Simulation summary

Formula & Space group & System & Method & Remark & Fermi contact contribution to the ⁵¹V hyperfine coupling [MHz] & Axial anisotropy (A$_{∥}$ − A$_{iso}$)/2 of the ⁵¹V hyperfine tensor [MHz] \\
\hline
4H-silicon carbide & - & pair made of Cl on the C site and vanadium on the Si site, 4H polytype, charge +3, spin 1/2, on the quasi-cubic site of C and the quasi-cubic site of Si, about Cs symmetry, nucleus: V with 4 C at 1.88 to 2.22 Å, 1 Cl at 2.47 Å and 3 Si at 2.57 to 2.62 Å, part of the defect and with the most spin & DD-PBE0 on HSE06 geometries & transition-metal guests' couplings missed their lab check; the orbital term is left out, and may be large & -111 & -86.2 \\
monoclinic hafnium oxide & P2$_{1}$/c & vanadium on the Hf site, charge +2, spin 1/2, about C1 symmetry, nucleus: V with 6 O at 1.73 to 2.25 Å, part of the defect, 2.85 Å from the atom with the most spin & DD-PBE0 on HSE06 geometries & transition-metal guests' couplings missed their lab check; a lower, rearranged state exists & -3.31 & 0.88 \\